Crystal & Space group & System & Method & Remark & Result \\
\hline
titanium indium phosphide (Ti₄InP₃) & P6₃/mmc, no. 194 & - & DFT (PBEsol) & - & elastic modulus C33 190.0 GPa; elastic modulus C44 102.5 GPa; polycrystalline Poisson's ratio ν (Hill average) 0.254; longitudinal wave speed cL in a polycrystal 6.559 km s⁻¹; transverse elastic wave velocity in the polycrystal 3.768 km s⁻¹; Debye temperature from elastic constants 490.9 K \\
Ir₂YGeP & I4mm, no. 107 & - & HSE06 hybrid DFT & without LO-TO splitting & maximum zone-center phonon frequency (no LO-TO splitting) 440 cm⁻¹ \\
Bi₄La₂O₈BrCl & I4/mmm, no. 139 & - & LAK & - & theoretical energy band gap 1.83 eV \\
gray As & R-3m, no. 166 & -2% uniaxial deformation along [1-100] & r2SCAN+D3(BJ) & - & total energy per atom referenced to zero strain 1.737 meV per atom; longitudinal stress in uniaxial tension (+) or compression (−) -1.712 GPa \\